Computed values

Mg/Ta co-doped tetragonal ZrO2 (P42/nmc) with 3.12% Mg and 6.25% Ta on the cation sites, stress-free, one quasi-random Zr29Ta2MgO64 cell
functional: r2SCAN+rVV10
remark: not checked against measurements
Hill bulk modulus: 192 GPa
Hill shear modulus: 60 GPa

gas-phase reaction MnCp(CO)2(PH3) → MnCp(CO)(PH3) + CO
functional: a collision-limit estimate on r2SCAN-D4//PBE0-D3(BJ)
remark: not checked against measurements
log10 of an upper bound on the high-pressure rate constant in s⁻¹ (200 °C): -6.6
log10 of an upper bound on the high-pressure rate constant in s⁻¹ (300 °C): -2.2
log10 of an upper bound on the high-pressure rate constant in s⁻¹ (400 °C): 1.0

indium gallium zinc oxide (space group P2/m), O interstitial (O_i), Ga and Zn ordered in rows, charge -1, spin 1/2, about Cs symmetry, nucleus: O with 1 Ga at 1.96 Å and 3 In at 2.12 to 2.34 Å, 4.45 Å from the atom with the most spin
functional: r2SCAN on HSE06 geometries
remark: this charge is never the stable one; the state is in doubt
quadrupole coupling eQVzz/h of ¹⁷O: 1.34 MHz
net spin on the atom (in its Voronoi cell): 0.072 electrons

amorphous Si3N4 with 4.3 NH2 and 4.3 NH per nm², ZrCl4 adsorbed, 1.16 nm² cell, gas at 10 Pa
functional: transition-state theory on r2SCAN+rVV10
remark: not checked against measurements; one patch of a glass that a learned potential made; the slab has a lower form
log10 of the equilibrium fractional coverage by the intact molecule, ignoring reactions (250 °C): 0.0

aqueous cleavage of the Ge-O bond of GeH2(SiH3)-OH (a cluster model of SiGe) by OH⁻, 3 further explicit waters, etchant at 1 mol/L, associative path
functional: LC-ωPBE-D3(BJ)/SMD//B3LYP-D4
remark: this method missed its lab check; the change with temperature is unreliable
log10 of the Eyring rate per bond in s⁻¹ (80 °C, 1 mol/L of etchant): 4.8

dissociation of an isolated TiF2(OH) molecule into TiF(OH) and F⁻ upon capture of a free electron
functional: r2SCAN-D4//ωB97X-D3(BJ)
remark: not checked against measurements
thermochemical threshold energy at 0 K: 3.18 eV

bond scission of adsorbed CH3CCCCH2 that gives CH3CCCCH* and H* on molybdenum (110)
functional: rev-vdW-DF2
remark: this method missed its lab check
activation barrier from the adsorbed reactant: 0.41 eV

tantalum disilicide (space group P6222), substitutional W on the Ta site (W_Ta), rich limits set by the pure elements or spontaneous vacancies, ignoring other compounds
functional: RPBE on r2SCAN geometries
remark: not checked against measurements
solution energy (Ta-rich, W from bulk W): 0.67 eV
solution energy (Si-rich, W from bulk W): -0.66 eV

aqueous conversion of [In(C2H3O2)2(H2O)4]⁺ (octahedral, singlet, ligand bound by 2 carboxyl O) to [In(C2H3O2)2(H2O)3]⁺ (pentagonal bipyramidal, singlet, ligand bound by 4 carboxyl O), balanced by liquid water; ligand, in any protonation state: acetate
functional: LC-ωPBE-D3(BJ)/SMD//B3LYP-D4 with no outer waters
remark: not checked against measurements
standard Gibbs energy change at 25 °C: -12.0 kJ/mol

the bcc Mo(110) / 4 atomic planes of fcc Ir(111) / bcc Mo(110) junction, listed from the bottom up, matched at 14:15:14 surface cells, strained by up to 1.5%, each crystal's close-packed rows turned from the last one's by 11° then 11°
functional: LAK + Landauer transport
remark: the same calculation in r2SCAN missed its lab check on sharp joins of pure metals; an idealized interface
specific resistance: 1.84 fΩ m²
mean electron reflection probability: 67.4 %
Landauer conductance per area: 0.3659 ×10¹⁵ S/m²

Si–Si bond rupture in aqueous medium with F⁻ as the etching species (silicon represented by the cluster Si(SiH3)(OH)2–SiH3), 3 further explicit waters, etchant at 1 mol/L, associative path
functional: LC-ωPBE-D3(BJ)/SMD//B3LYP-D4
remark: this method missed its lab check
Gibbs energy barrier at 25 °C (largest rise from the reactants or any minimum reached first): 67.0 kJ/mol
log10 of the Eyring rate per bond in s⁻¹ (25 °C, 1 mol/L of etchant): 1.0

(111) face of TiN with a full O adlayer, one-third H-capped, occupying the positions of the missing next N layer, C atom (bonded to 3 C) of intact adsorbed benzaldehyde, coverage 1.08 per nm²
functional: PBEsol ΔSCF on r2SCAN+rVV10 geometries
remark: not checked against measurements; an idealized termination; a bond of the surface opens
core-level C 1s binding-energy shift (relative to C bonded to 3 C in gaseous benzaldehyde, after adding the adsorbate-free surface's work function): -2.54 eV